Computed values

Compound, Space group, Method, Result
LuScAl2O6, Fm-3m, PBEsol, crystal density 6.446 g/cm³; average nearest-neighbor distance 1.963 Å; lattice parameter along the a axis 7.250 Å; avg. NN distance at the Sc site (12 neighbors) 2.563 Å
Pd-Au-Bi-Sn compound Pd3AuBiSn, P3m1, PBE, crystal density 12.32 g/cm³; average nearest-neighbor distance 2.810 Å; lattice parameter along the a axis 4.666 Å; avg. NN distance at the Bi site (11 neighbors) 3.026 Å